Calculated properties

Within r2SCAN ΔSCF on r2SCAN+rVV10 geometries, a surface Cu atom (bonded to 7 Cu, and to Cl and Mo of the adsorbate; level with the adsorbate-free surface's top heavy atom) beside the adsorbed product of the step MoO2Cl2 → MoO2Cl* + Cl* on bare Cu(110) (coverage 0.93 per nm²) (remark: its lab check passed, but had no case like this; not fully relaxed in its magnetic state; the product may have lower forms) is found to have an EB(Cu 2p3/2) (EF = 0, calibrated to one experimental line) of 932.74 eV, a Cu 2p3/2 core-level shift with respect to the substrate line of -0.06 eV, an initial-state term of ΔEB(Cu 2p3/2) relative to the substrate line of -0.09 eV and a core-hole screening contribution to the Cu 2p3/2 BE shift relative to the substrate signal of 0.03 eV.